r²SCAN+D3(BJ)-ATM+SOC run on orthorhombic IrMg2RhZn4 (Amm2) finished: calculated electronic band gap = 0.00 eV
DFT-PBEsol run on tetragonal MoNa3O4 (I-42m) finished: atomic volume = 15.0 Å^3/atom
SevenNet-l3i5 (machine-learned potential) run on cubic Ag3NaSnTe4 (P-43m) finished: formation enthalpy = -0.19 eV per atom
optPBE-vdW run on tetragonal Al3Mn2Ru (P4/mmm) finished: magnetic moment = 0.72 μB per atom